Compound & System & Theory & Remark & Result \\
\hline
a-HfO2 slab with 6.7 surface OH per nm² & reaction Hf(MeCp)2Me2 → Hf(MeCp)2Me* + Me* (Hf(MeCp)2Me2 = dimethylbis(methylcyclopentadienyl)hafnium), supercell area of 1.19 nm² & rev-vdW-DF2//r2SCAN+rVV10 & not checked against measurements; one patch of a glass that a learned potential made; other bonds change too & reaction energy from the separated reactants to the adsorbed products, with the surface annealed -0.75 eV \\
otherwise H-covered Si(001)-2×1 & reaction SnH3* + H* → SnH2* + H2(g) (elimination from an adsorbed fragment; the group's H leaves with the other site's H) at neighbouring atoms of two dimers in one row (Ge-SnH3 and Ge-H), 2.36 nm² cell & r2SCAN+rVV10 & not checked against measurements; its electronic state is in doubt; the path's product lies well above the lowest & reaction energy ΔE before by-product desorption, products adsorbed 1.69 eV; energy cost of desorbing the gaseous product from the surface 0.03 eV \\
reaction Al(iPr-amd)(C2H5)* → Al(iPr-amd)* + C2H5* on Al/Ni-terminated NiAl(110) & iPr-amd: N,N'-diisopropylacetamidinate & optB88-vdW//rev-vdW-DF2 & this method puts whole depositions too far uphill & Δ_rE for separately adsorbed species 0.41 eV \\
conversion of the ring species cyclo[CH2CH2CH2CH2CH2CH]* to cyclo[CH2CH2CH2CH2CHCH]* with release of H* onto Ru(0001) & - & rev-vdW-DF2 & not checked against measurements & Δ_rE for separately adsorbed species -0.46 eV \\
elementary step Ti(C2H5)F3* + * → TiF3* + C2H5* on Al-terminated Al3Ti(110) & - & rev-vdW-DF2 & this method puts whole depositions too far uphill & Δ_rE for separately adsorbed species 0.60 eV \\
amorphous TiO2 with 4.1 OH per nm² & reaction [C6H6N]* + MoO2Cl2 → Cl* + [C6H6N]MoO2Cl at a full inhibitor layer of aniline (bound by aniline + OH* → C6H6N* + H2O; 2.7 per nm²), less one molecule per cell,, 1.46 nm² cell & rev-vdW-DF2//r2SCAN+rVV10 & not checked against measurements; one patch of a glass that a learned potential made & E(adsorbed products) − E(separated reactants) -1.09 eV \\
OCH3-terminated α-cristobalite SiO2(101) (4.9 OCH3/nm²) & reaction aniline → NHPh* + H* (by N-H scission, opening one of the surface's Si-O bonds), supercell area of 1.63 nm² & r2SCAN+rVV10 & not checked against measurements & E(adsorbed products) − E(separated reactants) 0.84 eV \\
elementary step Al(CH3CH(CH2)CH3)3Cl* → Al(CH3CH(CH2)CH3)3* + Cl* over the Al–Sc-terminated (111) surface of Al3Sc & - & r2SCAN+rVV10//rev-vdW-DF2 & this method puts whole depositions too far uphill & Δ_rE for separately adsorbed species -0.45 eV \\
the reaction Co(CO)3* → Co(CO)2* + CO* on Al/Co-terminated CoAl(110) & - & r2SCAN+rVV10//rev-vdW-DF2 & this method puts whole depositions too far uphill; the energy of spin polarization is rev-vdW-DF2's; the slab's lower magnetic state isn't used & Δ_rE for separately adsorbed species -0.85 eV \\
reaction SiCl2I* → SiClI* + Cl* on Ru/Si-terminated CsCl-type RuSi(110) & - & RPBE//rev-vdW-DF2 & not checked against measurements & Δ_rE for separately adsorbed species 0.67 eV \\
dissociation of adsorbed OCHNCHC(O)O into adsorbed OCHNCHCO and O on Cu(111) & - & r2SCAN+rVV10//rev-vdW-DF2 & not checked against measurements & Δ_rE for separately adsorbed species 0.71 eV \\
otherwise H-passivated Si(110) surface & reaction SnCl4(g) → SnCl3* + Cl* (dissociative adsorption) at two top atoms that surface each other across a trough (bare Si and bare Si), surface supercell of 1.25 nm² & ωB97M-V//r2SCAN+rVV10 & not checked against measurements & overall reaction energy, from the separated reactants to the product -3.56 eV \\